Computed values

LDA predicts that the (100) surface of alpha-cesium hydrogen difluoride (I4/mcm) (12.2 Å film) has an ionization potential of 7.62 eV. r²SCAN predicts that a two-dimensional (2D) nanosheet of Bi2SSeTe (R3m) (3 layers) (remark: doubtful) has an ionization potential of 6.00 eV. PBE gives the (010) surface of GaAlB2N4 (Cm) (5.7 Å film) an ionization potential of 5.35 eV. r²SCAN gives the (11$\bar{2}$0) surface of ordered GaP$_{0.6}$As$_{0.4}$ (R3m) (4.0 Å film) an ionization potential of 5.68 eV. HSE06@PBE predicts that the (100) surface of ordered Ge$_{0.8}$Si$_{0.2}$ (C2/m) (11.5 Å film, hydrogen-capped) has an ionization potential of 4.91 eV. HSE06@PBE gives the (11$\bar{2}$0) surface of SnGeSeTe (R3m) (4.2 Å film) an ionization potential of 4.89 eV. PBE0@PBE gives the (001) surface of Al$_2$Ge$_2$O$_7$ (C2/c) (4.6 Å film) an ionization potential of 8.39 eV. HSE06@PBE predicts that a two-dimensional structure of ordered Bi$_2$S$_{1.5}$Se$_{1.5}$ (C2/m) (1 layer) has an ionization potential of 6.40 eV. LDA predicts that the (100) surface of MgTa2O6 (P42/mnm) (7.1 Å film) has an ionization potential of 8.27 eV. PBE+D3(BJ) gives a two-dimensional structure of 2H-vanadium disulfide (1 layer) an ionization potential of 5.94 eV. LDA gives the (100) surface of Ga$_3$As$_2$Bi (I$\bar{4}$m2) (4.2 Å film) an ionization potential of 4.66 eV. PBEsol gives the (001) surface of alpha-magnesium hydride (P4$_2$/mnm) (4.5 Å film) an ionization potential of 4.94 eV.